First-principles data

r2SCAN+rVV10 gives NiIn₂(100) (#70) (film 7.9 angstroms in thickness) a work function φ of 4.12 eV.
GGA-PBEsol gives Mn₈Co(110) (#139) (film 10.4 angstroms in thickness) (remark: doubtful) a work function φ of 4.78 eV.
r²SCAN gives a thin film exposing the (110) face of MnCo₂Al (thickness ≈ 10 Å, Sn substituted for the outermost Al) a work function φ of 4.46 eV.
GGA-PBEsol predicts that MgMnAu₂(110) (#123) (film 6.8 angstroms in thickness) has a work function φ of 4.27 eV.